Computed values

Hg2Sb4O5Br4 (P21/c, monoclinic)
functional: r2SCAN with independent particles and HSE06's gap, at long wavelengths
long-wavelength birefringence in the independent-particle approximation: 0.209
independent-particle refractive index in the long-wavelength limit: 2.14

Cs2TeI2Cl4 (I4/mmm, tetragonal)
functional: r2SCAN+rVV10 with independent particles and HSE06's gap, at long wavelengths
long-wavelength birefringence in the independent-particle approximation: 0.449
independent-particle refractive index in the long-wavelength limit: 2.23